Computed values

Compound; System; Functional; Remark; Initial-state O 1s binding-energy shift (relative to its element's mean in the defect-free film) [eV]; Initial-state O 1s binding-energy shift (relative to the same atom without the defect) [eV]
amorphous In-Ga-Zn-O (In:Ga:Zn = 2:1:1); "O atom (bonded to 2 In and 2 Zn; 3.21 Å from the defect) at interstitial H (charge +1; as a hydroxyl; nearest metals Ga at 2.4 Å, In at 2.5 Å, Zn at 2.6 Å, In at 2.6 Å and Zn at 3.0 Å)"; r2SCAN; "not checked against measurements; a learned potential made the glass; without the cell's charged background, about 0.2 eV higher per unit of positive charge; with the core hole its sign may differ"; 0.48; -0.07